vdW-DF-C09 gives molybdenum on the cadmium site (Mo_Cd) in CdCN2 (space group R-3m) (1 in 8) a net spin magnetic moment per cell of 2.093 μ_B and a maximum site-projected spin moment of 1.916 μ_B.

rVV10 predicts that cadmium on the silver site (Cd_Ag) in AgCrP2S6 (space group P2/c) (1 in 4) (remark: not the ground state) has a net spin magnetic moment per cell of 11 μ_B and a maximum site-projected spin moment of 2.614 μ_B.

PBEsol predicts that titanium on the aluminum site (Ti_Al) (6-fold site) in mullite-type Bi2Al4O9 (1 in 8) (remark: doubtful) has a net spin magnetic moment per cell of 0.391 μ_B and a maximum site-projected spin moment of 0.233 μ_B.

r2SCAN+rVV10 gives Cl substituting for O in Sn2CN2O (space group Pccn) (1 in 8) a net spin magnetic moment per cell of 1 μ_B and a maximum site-projected spin moment of 0.071 μ_B.

r2SCAN+D3(BJ)-ATM predicts that a neutral germanium antisite on the arsenic site (Ge_As) (site 4 of 4) in a sheet of GeAs2 (48-atom cell) has a net spin magnetic moment per cell of 1 μ_B and a maximum site-projected spin moment of 0.262 μ_B.

r²SCAN gives sodium on the hafnium site (Na_Hf) in HfGeO4 (space group C2/c) (1 in 4) a net spin magnetic moment per cell of 3 μ_B and a maximum site-projected spin moment of 0.572 μ_B.

r²SCAN gives boron on the germanium site (B_Ge) in thortveitite-type Sc2Ge2O7 (1 in 6) a net spin magnetic moment per cell of 1 μ_B and a maximum site-projected spin moment of 0.536 μ_B.

r2SCAN+D3(BJ)-ATM predicts that a neutral hydrogen interstitial (H_i) in ζ-V2O5 (42-atom cell) has a net spin magnetic moment per cell of 0.999 μ_B and a maximum site-projected spin moment of 0.552 μ_B.

r²SCAN predicts that a neutral indium vacancy (V_In) (site 1 of 2) in In2GaAl3Sb6 (indium gallium aluminum antimonide) (space group P3m1) (36-atom cell) (remark: doubtful: the moment doesn't fit the electron count, so bands are partly filled on this k-mesh) has a net spin magnetic moment per cell of 0.788 μ_B and a maximum site-projected spin moment of 0.137 μ_B.

MS-B86bl predicts that P substituting for C in NaCN4H3O (space group Pmma) (1 in 4) has a net spin magnetic moment per cell of 0.999 μ_B and a maximum site-projected spin moment of 0.215 μ_B.

rSCAN predicts that bismuth on the silicon site (Bi_Si) in Mg2SiO4 (space group P-3m1) (1 in 6) has a net spin magnetic moment per cell of 1 μ_B and a maximum site-projected spin moment of 0.269 μ_B.

EV93 predicts that silicon on the oxygen site (Si_O) (6-fold site) in A-type La2O3 (5.56% Si) has a net spin magnetic moment per cell of 2.007 μ_B and a maximum site-projected spin moment of 0.465 μ_B.